Simulation summary

[HSE06 on r2SCAN geometries] amorphous phase of In-Ga-Zn-O with 1:4:1 cation stoichiometry, Ga atom (bonded to 5 O at 1.89 to 1.99 Å), undefected host, quenched structure no. 3 (remark: such values missed their lab check; a learned potential made the glass): ⁷¹Ga C_Q = 25.0 MHz
[LAK on r2SCAN geometries] amorphous oxide of Ga and Zn in the atomic ratio 5:1, Ga atom (bonded to 5 O; to 4 O without the defect; 3.79 Å from the defect) at interstitial H (charge -1; as H on metal; nearest metals Ga at 1.6 Å, Ga at 2.6 Å, Ga at 2.7 Å, Ga at 2.8 Å and Zn at 2.9 Å) (remark: such values missed their lab check; a learned potential made the glass; usually not the lowest form at this charge; the sign means little, as η is near 1): ⁷¹Ga C_Q = -9.4 MHz